DFT results

| Crystal | Symmetry | System | Method | Remark | Result |
|---|---|---|---|---|---|
| L12 Cu$_3$Au | No. 221 | indium on the copper site, 4.17% In-doped | r²SCAN | - | unit cell dimension a 3.764 Å; avg. dopant–NN distance (12 neighbors) 2.739 Å; volume change per atom 2.476 % |
| SnZrS$_2$Te$_2$ | No. 8 | - | r²SCAN | - | unit cell dimension a 13.68 Å; unit-cell edge length b 7.933 Å; unit cell dimension c 7.820 Å |
| PdTi | - | film with its surfaces parallel to the (100) planes, thickness: approx. 11 Å | PBEsol | - | unit cell dimension a 2.759 Å; unit-cell edge length b 4.837 Å; avg. NN distance r$_{NN}$ 2.654 Å; vertical height h between the lowest and highest atoms 8.989 Å |
| HfIn$_2$SiO$_7$ | No. 8 | lead on the indium site, 1 of 6 replaced | r²SCAN | - | unit cell dimension a 6.650 Å; unit-cell edge length b 8.850 Å; unit cell dimension c 5.218 Å; avg. dopant–NN distance (6 neighbors) 2.396 Å; volume change per atom 1.377 % |
| Pd2AgS3 | P-3m1 | Cl substituting for S, 1 in 18 | r²SCAN | - | unit cell dimension a 7.038 Å; unit cell dimension c 5.171 Å; avg. dopant–NN distance (4 neighbors) 2.568 Å; volume change per atom 0.470 % |
| La$_3$Sb | No. 221 | germanium on the antimony site, 1 of 8 replaced | r²SCAN | - | unit cell dimension a 4.990 Å; avg. dopant–NN distance (12 neighbors) 3.452 Å; volume change per atom -0.749 % |
| Co$_6$VGe | No. 123 | indium on the germanium site, 1 of 4 replaced | r²SCAN | doubtful | unit cell dimension a 3.566 Å; unit cell dimension c 7.334 Å; avg. dopant–NN distance (12 neighbors) 2.629 Å; volume change per atom 2.313 % |
| Ta2Nb2C3 | R-3m | - | r²SCAN | - | unit cell dimension a 3.132 Å; unit cell dimension c 30.66 Å; volumetric mass density 11.16 g/cm³; avg. NN distance r$_{NN}$ 2.193 Å; shortest interatomic distance 2.162 Å |
| RuCo | P3m1 | Ir substituting for Co (site 3 of 5), 6.67% Ir | r²SCAN | - | unit cell dimension a 2.640 Å; unit cell dimension c 20.59 Å; avg. dopant–NN distance (12 neighbors) 2.605 Å; volume change per atom 0.746 % |
| breyite (monocalcium silicate) | - | tantalum on the calcium site (site 2 of 3), 1 of 6 replaced | r²SCAN | - | unit cell dimension a 6.686 Å; unit-cell edge length b 6.769 Å; unit cell dimension c 9.486 Å; volume change per atom -0.160 % |
| Co$_4$TaSc$_3$ | No. 123 | - | r²SCAN | - | unit cell dimension a 3.113 Å; unit cell dimension c 12.60 Å |
| In6As5Sb | C2 | Fe substituting for In (next to 4 As), 1 in 24 | PBEsol | - | unit cell dimension a 6.132 Å; unit-cell edge length b 18.39 Å; unit cell dimension c 6.141 Å; avg. dopant–NN distance (4 neighbors) 2.402 Å; volume change per atom -1.283 % |